Compound  Case  Method  Remark  Result
the second transition state in the aqueous cleavage of the Nb-N bond of NbO(OH)2-NHNbO(OH)2 (a cluster model of the oxidised surface of a nitride of Nb) by HF2⁻  3 further explicit waters, etchant at 1 mol/L, a path on which the metal first binds the new group; at this point: Nb-F forms  B3LYP-D4/C-PCM  -  Nb-N distance (bond to the leaving group) 2.238 Å; magnitude of the imaginary frequency 108 cm-1; Nb-F distance (forming bond) 2.872 Å; angle between the forming bond and the bond to the leaving group 92 degrees
gaseous Nb(NtBu)⁺  triplet, cation of: (tert-butylimido)niobium  ωB97X-D3(BJ)  -  Nb-N distance 1.703 Å
gaseous Nb(NtBu)H⁻  quartet, anion of: (tert-butylimido)hydridoniobium  ωB97X-D3(BJ)  a ground state's spin is unsure  Nb-N distance 1.796 Å; Nb-H distance (center to ligand) 1.947 Å; H-Nb-N angle 131 degrees
gaseous Nb(NtBu)F3  -  PBE0-D3(BJ)  -  Nb-N distance (centre to ligand) 1.725 Å; Nb-F distance (centre to ligand) 1.874 Å; intrinsic atomic orbital charge on the central Nb 1.79 e; Bader charge on the central Nb 2.70 e
gaseous Nb(NtBu)H  name: (tert-butylimido)hydridoniobium  ωB97X-D3(BJ)  -  Nb-N distance 1.726 Å; Nb-H distance (center to ligand) 1.795 Å; H-Nb-N angle 103 degrees
gaseous Nb(NtBu)H3⁻  doublet, anion of: (tert-butylimido)trihydridoniobium  ωB97X-D3(BJ)  -  Nb-N distance 1.773 Å; shortest Nb-H distance (center to ligand) 1.826 Å; longest Nb-H distance (center to ligand) 1.907 Å; smallest H-Nb-H angle 92 degrees; largest H-Nb-H angle 118 degrees; smallest H-Nb-N angle 104 degrees
gaseous Nb(NtBu)Cl2  name: (tert-butylimido)dichloroniobium  ωB97X-D3(BJ)  -  Nb-N distance 1.722 Å; Nb-Cl distance (center to ligand) 2.315 Å; Cl-Nb-Cl angle 134 degrees; Cl-Nb-N angle 113 degrees
second transition state in the aqueous cleavage of the Nb-N bond of NbO(OH)2-NHNbO(OH)2 (a cluster model of the oxidised surface of a nitride of Nb) by HF  3 further explicit waters, etchant at 1 mol/L, a path on which the metal first binds the new group; at this point: Nb-N breaks and H transfer  B3LYP-D4/C-PCM  -  Nb-N distance (bond to the leaving group) 3.412 Å; magnitude of the imaginary frequency 98 cm-1